amorphous SiO₂ film surface with an areal OH density of 4.1/nm², reaction [C2H3O2]* + WF6 → F* + [C2H3O2]WF5 at a full inhibitor layer of acetic acid (bound by AcOH + OH* → C2H3O2* + H2O; 3.4 per nm²), less one molecule per cell,, 1.45 nm² cell / r2SCAN+rVV10 (remark: an unconfirmed saddle; one patch of a glass that a learned potential made; the slab has a lower form) / Bader charge of the reacting Si atom at the transition state 3.35 e / Bader charge of the reacting O atom at the transition state -1.16 e / Bader charge of the reacting W atom at the transition state 3.39 e / Bader charge of the reacting F atom at the transition state -0.74 e